DFT results

CaLa3 [P-6m2] was studied in r2SCAN-L, where its electronic density of states near the Fermi level (within about 0.2 eV) equals 1.856 states/eV per atom.
InGaPSb [P3m1] was studied in HSE06, where its electronic density of states near the Fermi level (within about 0.2 eV) equals 0.058 states/eV per atom.
MnFe2Co3 [P4/mmm] (-1.2% biaxial strain in the (110) plane) was studied in r2SCAN, where its electronic density of states near the Fermi level (within about 0.2 eV) equals 0.176 states/eV per atom, its spin polarization near the Fermi level equals 64.92 %, its largest atomic spin magnetic moment equals 3.350 Bohr magnetons, its E(ε) − E(0) equals 4.722 meV per atom and its ⟨σ∥⟩ (tension positive) equals -5.648 GPa.
Within PBEsol, Au5W [R32] (remark: doubtful: the cells may be in different spin or electronic states, so their differences needn't come from the stated change) is found to have an electronic density of states near the Fermi level (within about 0.2 eV) of 0.909 states/eV per atom, a Drude plasma energy ħω_p averaged over directions of 2.940 eV, a bare in-plane plasma frequency ωp,ab of 2.606 eV, a Drude plasma frequency for light polarized along c of 3.514 eV, a (ρλ)_avg over directions of 14.81 10⁻¹⁶ Ω m² and an ab-plane ρ × λ of 19.03 10⁻¹⁶ Ω m².